Simulation summary

| formula | case | functional | remark | result |
|---|---|---|---|---|
| AlN(0001), with OH on three in four of the top Al atoms and H2O on the rest | Cl atom (no bond to the surface; accepting 3 H bonds from O) of reacted HCl (split into Cl (with no bond to the surface) and H (on O)), coverage 1.00 per nm² | HSE06 ΔSCF on r2SCAN+rVV10 geometries | not checked against measurements; the slab has an unscreened polarization field; the surface is metastable, as it has a lower form; other products may be lower | core-level Cl 2p3/2 binding-energy shift (relative to Cl bonded to H in gaseous HCl) -4.83 eV |
| germanium (100) surface (2×1) whose dimers each carry one hydrogen atom and one OH group, with all the groups on the same side of the row | Cl atom (in Cl5Si2; bonded to Si; one of 5 alike) of the adsorbed product of the step O-H* + Si2Cl6 → O-Si(SiCl3)Cl2* + HCl (SiCl3 = trichlorosilyl), surface concentration Γ = 0.78 nm⁻² | PBEsol ΔSCF on r2SCAN+rVV10 geometries | not checked against measurements; the product may have lower forms | core-level Cl 2p3/2 binding-energy shift (relative to Cl bonded to Si in gaseous Si2Cl6) -1.19 eV |
| bare InP(110) | Cl atom (bonded to In of the surface) of the adsorbed product of the step TiCl4 → TiCl3* + Cl*, coverage 0.68 per nm² | r2SCAN ΔSCF on r2SCAN+rVV10 geometries | not checked against measurements; the product may have lower forms | core-level Cl 2p3/2 binding-energy shift (relative to Cl bonded to Ti in gaseous TiCl4) -3.48 eV; initial-state part of the Cl 2p3/2 shift (relative to Cl bonded to Ti in gaseous TiCl4) -1.90 eV; final-state (screening) part of the Cl 2p3/2 shift (relative to Cl bonded to Ti in gaseous TiCl4) -1.58 eV |
| clean Si(111)(2×2), adatom–rest-atom model | Cl atom (bonded to Si of the surface) of reacted ZrCl4 (split into Cl3Zr (on Si) and Cl (on Si)), surface concentration Γ = 0.65 nm⁻² | PBEsol ΔSCF on r2SCAN+rVV10 geometries | not checked against measurements; the real surface's full reconstruction is left out; other products may be lower | core-level Cl 2p3/2 binding-energy shift (relative to Cl bonded to Zr in gaseous ZrCl4) -2.14 eV |
| clean 4H-SiC (11-20) | Cl atom (bonded to Si, and to Si of the surface) of intact adsorbed SiMe3Cl, surface concentration Γ = 0.93 nm⁻² | HSE06 ΔSCF on r2SCAN+rVV10 geometries | not checked against measurements; at best metastable, as a reacted form is lower | core-level Cl 2p3/2 binding-energy shift (relative to Cl bonded to Si in gaseous SiMe3Cl) 0.47 eV |
| distorted cubic TaN(100) without adsorbates | Cl atom (bonded to Ta, and to Ta of the surface; one of 4 alike) of intact adsorbed TaCl5, surface concentration Γ = 0.65 nm⁻² | PBEsol ΔSCF on r2SCAN+rVV10 geometries | not checked against measurements; the thin slab distorts; the surface is metastable, as it has a lower form; the slab is probably too thin, so it may be 0.4 eV off | core-level Cl 2p3/2 binding-energy shift (relative to Cl bonded to Ta in gaseous TaCl5, a mean over 5 such atoms, after adding the adsorbate-free surface's work function) -3.05 eV |
| TiO2(001) (anatase, hydroxylated, terminal OH at 4.7 nm⁻²) | Cl atom (in AlCl2; bonded to Al; accepting an H bond from O; one of 2 alike) of the adsorbed product of the step O-H* + AlCl3 → O-AlCl2* + HCl, surface concentration Γ = 0.78 nm⁻² | HSE06 ΔSCF on r2SCAN+rVV10 geometries | not checked against measurements; the real surface's full reconstruction is left out; the product may have lower forms | core-level Cl 2p3/2 binding-energy shift (relative to Cl bonded to Al in gaseous AlCl3) -2.00 eV |
| fluorinated monoclinic HfO2(-111), with 18.3 F per nm² | Cl atom (bonded to Zr, and to Hf of the surface) of intact adsorbed ZrCl4, coverage 0.76 per nm² | HSE06 ΔSCF on r2SCAN+rVV10 geometries | not checked against measurements; the surface is metastable, as it has a lower form; partly dissociated, with a bond stretched by over 18% | core-level Cl 2p3/2 binding-energy shift (relative to Cl bonded to Zr in gaseous ZrCl4) -1.20 eV |
| uncovered (111) face of palladium | Cl atom (in Cl4W; bonded to W, and to Pd of the surface; one of 3 alike) of the adsorbed product of the step WCl5 → WCl4* + Cl*, surface concentration Γ = 0.95 nm⁻² | PBEsol ΔSCF on r2SCAN+rVV10 geometries | not checked against measurements; the product may have lower forms | core-level Cl 2p3/2 binding-energy shift (relative to Cl bonded to H in gaseous HCl, after adding the adsorbate-free surface's work function) -3.73 eV |
| bare Ir(111) | Cl atom (bonded to W, and to Ir of the surface; Cl-W 2.55 Å, Cl-surface Ir 2.40 Å; one of 2 alike) of intact adsorbed WOCl4, coverage 0.98 per nm² | RPBE ΔSCF on r2SCAN+rVV10 geometries | not checked against measurements; partly dissociated, with a bond stretched by over 18%; at best metastable, as a reacted form is lower | core-level Cl 2p3/2 binding-energy shift (relative to Cl bonded to W in gaseous WOCl4, after adding the adsorbate-free surface's work function) -2.27 eV |
| bare, unpassivated NiSi(010) (space group No. 62, Pnma setting, b shortest) | Cl atom (in Cl4W; bonded to W, and to Ni of the surface; Cl-W 2.35 Å, Cl-surface Ni 2.43 Å) of reacted WCl5 (split into Cl4W (on Ni and Si) and Cl (on Si)), surface concentration Γ = 0.89 nm⁻² | PBEsol ΔSCF on r2SCAN+rVV10 geometries | not checked against measurements; the thin slab distorts; the surface is metastable, as it has a lower form; other products may be lower | core-level Cl 2p3/2 binding-energy shift (relative to Cl bonded to H in gaseous HCl, after adding the adsorbate-free surface's work function) -3.98 eV |
| Ru(0001) surface with a 1/4 ML p(2×2) oxygen adlayer in hcp hollow sites | Cl atom (bonded to W, and to 2 Ru of the surface) of intact adsorbed WOCl4, surface concentration Γ = 0.99 nm⁻² | r2SCAN ΔSCF on r2SCAN+rVV10 geometries | not checked against measurements; at best metastable, as a reacted form is lower | core-level Cl 2p3/2 binding-energy shift (relative to Cl bonded to W in gaseous WOCl4, after adding the adsorbate-free surface's work function) -1.89 eV; initial-state part of the Cl 2p3/2 shift (relative to Cl bonded to W in gaseous WOCl4, after adding the adsorbate-free surface's work function) 0.78 eV; final-state (screening) part of the Cl 2p3/2 shift (relative to Cl bonded to W in gaseous WOCl4, after adding the adsorbate-free surface's work function) -2.67 eV |